formula & symmetry & system & functional & shortest Rh–Sb separation, defect charge +1 [Å] & Rh displacement from the ideal lattice site, charge state +1 [Å] & shortest Rh–Sb separation, defect charge 0 [Å] & Rh displacement from the ideal lattice site, charge state 0 [Å] & shortest Rh–Sb separation, defect charge -1 [Å] & Rh displacement from the ideal lattice site, charge state -1 [Å] \\
\hline
GaAlSb2 & #115 & Rh substituting for Ga, alloy with ordered site occupancies & DD-RSH-CAM & 2.54 & 0.10 & 2.53 & 0.28 & 2.60 & 0.04 \\